Calculations on CISb (space group #59) with DFT-LDA yield an electron effective mass of 0.82 m_e. Calculations on BaMn3O4 (space group #65) with r²SCAN yield a unit cell dimension a of 5.636 Å, a b-axis length of 11.39 Å, a c of 3.835 Å, a density of 4.939 g/cm^3 and an avg. NN distance r_NN of 2.069 Å. Calculations on CoPdHf3Si4 (space group #8) with r²SCAN yield a volume of 15.5 Å³ per atom. Calculations on Ag2AsOF5 (space group #44) with GGA-PBEsol yield a volume of 17.1 Å³ per atom.